First-principles data

With DFT (PBEsol), we obtain for PtAu [P4/nmm] a formation energy of 0.0 eV per atom.

With HSE06 hybrid DFT, we obtain for SbVO4 [P21/c] (remark: not the ground state; doubtful: it includes the strain energy of another functional's geometry) a formation energy of -2.0 eV per atom.

Calculations on NiPd2Si4 [C2/m] with DFT-LDA (remark: doubtful: it includes the strain energy of another functional's geometry) yield a formation energy of -0.4 eV per atom.

Calculations on Zr2PtGe [P21/m] with HSE06 hybrid DFT (remark: doubtful: it includes the strain energy of another functional's geometry) yield a formation energy of -1.1 eV per atom.

Calculations on Pd2Au2AgCu2 [C2/m] with HSE06 hybrid DFT (remark: doubtful: it includes the strain energy of another functional's geometry) yield a formation energy of -0.1 eV per atom.

Calculations on Y2FeIrGa4 [Amm2] with PET-OMat-S (machine-learned potential) (remark: not the ground state) yield a formation energy of -0.6 eV per atom.

Calculations on V2CoPd [P4/mmm] with MS-PBEl (remark: doubtful: it includes the strain energy of another functional's geometry) yield a formation energy of -0.2 eV per atom.

Calculations on Ba3SrCa4Bi4S2 [Amm2] with DFT (PBEsol) yield a formation energy of -1.3 eV per atom.

With PET-MAD-S 1.6 (machine-learned potential), we obtain for LuCuAl [P-62m] a formation energy of -0.5 eV per atom.

With r2SCAN meta-GGA, we obtain for ScAl2Te4 [Imma] a formation energy of -0.7 eV per atom.

Calculations on Fe2PdNi6 [C2/m] with DFT-LDA (remark: doubtful: it includes the strain energy of another functional's geometry) yield a formation energy of 0.0 eV per atom.

Calculations on IrNi3 [P4/mmm] with HSE06 hybrid DFT (remark: doubtful: it includes the strain energy of another functional's geometry) yield a formation energy of 0.0 eV per atom.